intermetallic La2Zn17 (space group R-3m)
functional: DFT-PBEsol
near-Fermi-level density of states (DOS, window half-width ≈ 0.4 eV): 0.276 states/eV per atom